DFT results

Q: What does DFT-r2SCAN give for YbCoC₂ (Amm2)?
A: The calculated density is 9.09 g/cm³, the decomposition energy (negative if stable) is -49 meV atom⁻¹, the cohesive energy of the solid is 5.77 eV per atom and the total density of states (TDOS) at E_F is 0.44 per eV per atom.

Task: estimate the DFT-r2SCAN result for Ru₄Pt₄Sb (Pmma).
Answer: calculated density 15.18 g/cm³, decomposition energy (negative if stable) 61 meV atom⁻¹, cohesive energy of the solid 5.67 eV per atom and total density of states (TDOS) at E_F 0.74 per eV per atom

Q: What does DFT-r2SCAN give for CsRbKP (P-3m1)?
A: The calculated density is 2.98 g/cm³, the decomposition energy (negative if stable) is 0 meV atom⁻¹ and the cohesive energy of the solid is 1.74 eV per atom.

Q: What does DFT-PBE give for LiPbGaF₆ (P3̄1c)?
A: The calculated density is 5.16 g/cm³, the decomposition energy (negative if stable) is -17 meV atom⁻¹ and the cohesive energy of the solid is 4.22 eV per atom.

Task: estimate the DFT-PBEsol result for KAg2F7 (C2).
Answer: calculated density 3.92 g/cm³

Task: estimate the DFT-r2SCAN result for CoBeAs (Pnma).
Answer: calculated density 6.92 g/cm³, cohesive energy of the solid 3.78 eV per atom and total density of states (TDOS) at E_F 0.374 per eV per atom

Q: What does DFT-r2SCAN give for Ca2Pd3Ge (R-3m)?
A: The calculated density is 6.99 g/cm³, the decomposition energy (negative if stable) is -24 meV atom⁻¹, the cohesive energy of the solid is 4.20 eV per atom and the total density of states (TDOS) at E_F is 0.27 per eV per atom.

Task: estimate the DFT-PBE result for Ni₂Mn₃O₈ (P1̄).
Answer: calculated density 5.41 g/cm³, decomposition energy (negative if stable) 22 meV atom⁻¹ and cohesive energy of the solid 4.95 eV per atom

Task: estimate the DFT-r2SCAN result for YCoGa (P-62m).
Answer: calculated density 6.76 g/cm³, decomposition energy (negative if stable) 152 meV atom⁻¹, cohesive energy of the solid 4.25 eV per atom and total density of states (TDOS) at E_F 0.64 per eV per atom

Task: estimate the DFT-r2SCAN result for Ba₄Sb₂O (I4mm).
Answer: calculated density 5.23 g/cm³, decomposition energy (negative if stable) -75 meV atom⁻¹ and cohesive energy of the solid 4.09 eV per atom

Q: What does DFT-r2SCAN give for Ca(BH₄)₂ (C2)?
A: The calculated density is 1.16 g/cm³ and the cohesive energy of the solid is 3.39 eV per atom.
Experimentally, Ca(BH4)2 (phase not stated) has a density of 1.069 g/cm³.

Task: estimate the r2SCAN+U+rVV10 result for TlCoCl3 (P63/mmc).
Answer: calculated density 5.16 g/cm³ and decomposition energy (negative if stable) 18 meV atom⁻¹